Calculated properties

K2CuTaSe4 in Fddd, holes by r2SCAN + SOC -> S at carrier concentration 1e+18 cm⁻³ and T = 300 K 654 uV/K, S at carrier concentration 1e+19 cm⁻³ and T = 300 K 456 uV/K, S at carrier concentration 1e+20 cm⁻³ and T = 300 K 260 uV/K, S at carrier concentration 1e+21 cm⁻³ and T = 300 K 94 uV/K
BaTi4O9 in Pmmn by r²SCAN -> frequency of the highest polar LO mode 948 cm^-1
HgCd2Se2S in Cmc21, electrons in the conduction band by r2SCAN + SOC (remark: The undoped crystal's own electrons and holes change the coefficient by 10 μV/K or more up to 10¹⁸ per cm³ at 900 K, and the second set's often at heavier doping and lower temperature too. Those values hang on the gap, and on giving electrons and holes the same relaxation time. r2SCAN usually makes a gap too narrow. HSE06 gives these bands a gap of 1.11 eV) -> S at carrier concentration 1e+18 cm⁻³ and T = 600 K -270 uV/K, S at carrier concentration 1e+19 cm⁻³ and T = 600 K -112 uV/K
ZnO in F-43m, electrons by r2SCAN + SOC -> S at carrier concentration 1e+18 cm⁻³ and T = 900 K -427 uV/K, S at carrier concentration 1e+19 cm⁻³ and T = 900 K -238 uV/K, S at carrier concentration 1e+20 cm⁻³ and T = 900 K -91 uV/K
C12H6MnN2O4 in C2/c by r2SCAN+rVV10 -> lattice vibrational free energy at 50 K 181 meV atom⁻¹, lattice vibrational free energy at 100 K 180 meV atom⁻¹, lattice vibrational free energy at 200 K 174 meV atom⁻¹, lattice vibrational free energy at 298 K 165 meV atom⁻¹, lattice vibrational free energy at 600 K 116 meV atom⁻¹, lattice vibrational free energy at 1000 K 11 meV atom⁻¹
alpha-Sm2S3 by r²SCAN -> ε_inf 7.27, lattice contribution to the static dielectric constant 11.2, refractive index n 2.70, optical birefringence 0.043, reflectance in the transparent region below the gap 0.211, optical polarizability 18.5 Å³ per formula unit
Ba2CdUO6 in Fm-3m, hole carriers by HSE06 + SOC -> S at carrier concentration 1e+18 cm⁻³ and T = 300 K 636 uV/K, S at carrier concentration 1e+19 cm⁻³ and T = 300 K 439 uV/K, S at carrier concentration 1e+20 cm⁻³ and T = 300 K 247 uV/K, S at carrier concentration 1e+21 cm⁻³ and T = 300 K 97 uV/K
AgB4O6F in C2 by r²SCAN -> upper-bound estimate of the polarization reversal barrier Eb 506 meV atom⁻¹, potential-well depth of the polar phase (upper limit) 115 meV atom⁻¹, nonpolar reference energy per atom above the polar state 115 meV atom⁻¹